First-principles data

* CuZn<sub>2</sub>InSe<sub>4</sub> (I-42m), holes in the valence band: r2SCAN + spin-orbit coupling (remark: The undoped crystal's own electrons and holes change the coefficient by 10 μV/K or more up to 10¹⁸ per cm³ at 600 K and up to 10¹⁹ at 900 K, and the second set's often at heavier doping and lower temperature too. Those values, of which some even have their sign reversed, hang on the gap, and on giving electrons and holes the same relaxation time. r2SCAN usually makes a gap too narrow. HSE06 gives these bands a gap of 1.37 eV) Seebeck coefficient at 900 K and a carrier concentration of 1e+18 cm⁻³ -44 uV/K, Seebeck coefficient at 900 K and a carrier concentration of 1e+19 cm⁻³ 512 uV/K, Seebeck coefficient at 900 K and a carrier concentration of 1e+20 cm⁻³ 349 uV/K, Seebeck coefficient at 900 K and a carrier concentration of 1e+21 cm⁻³ 170 uV/K
* WSeS (P-3m1): HSE06 + spin-orbit coupling 600 K thermoelectric power (TEP) without doping -218 uV/K, 900 K thermoelectric power (TEP) without doping -175 uV/K